compound & space group & method & result \\
\hline
Sc2TiSnC & P4/mmm & r2SCAN meta-GGA & reflectance (450 nm) 47 %; reflectance (550 nm) 46 %; reflectance (633 nm) 47 %; reflectance (650 nm) 48 % \\
CsCaI$_{2}$Br & P4/mmm, #123 & r2SCAN+rVV10 & nearest neighbours (Ca–Br) 2.81 Å; nearest neighbours (Ca–I) 3.07 Å; nearest neighbours (Cs–I) 4.16 Å \\
La$_{2}$MgAu$_{3}$Sn$_{4}$ & P-4m2, #115 & r2SCAN meta-GGA & volume 24.7 Å³/atom \\
Ce3Ag4Ge4 & Immm & r2SCAN meta-GGA & volume 21.6 Å³/atom \\
C19H20O4 & P1 & r2SCAN+rVV10 & distance to the next valence band 0.01 eV \\
BaAg$_{2}$SnTe$_{4}$ & I222, #23 & r2SCAN+rVV10 & colour CIELAB (L*) 67; colour CIELAB (a*) -6; colour CIELAB (b*) 4; colour CIELAB (C*) 7 \\
Ba$_{2}$MnBr$_{6}$ & P2$_{1}$/c, #14 & HSE06 hybrid DFT & sizes of the largest moments within atomic spheres (Mn) 4.53 μB \\
Ca$_{2}$MgIr$_{2}$Al & Ibam, #72 & r2SCAN meta-GGA & resistivity times mean free path along worst axis 49.9 ×10⁻¹⁶ Ω m² \\